{"formula": "Ga3N2P(0 1 0) surface", "sg": "#36", "case": "8.8 Å film", "xc": "HSE06", "mean distance to the nearest neighbour [Å]": 1.962, "distance between the film's outermost nuclei [Å]": 7.484, "shortest distance between two atoms [Å]": 1.811}
{"formula": "Mn2Rh6B(1 1 1) surface", "sg": "#225", "case": "8.9 Å film", "xc": "HSE06", "calculated band gap [eV]": 0.00}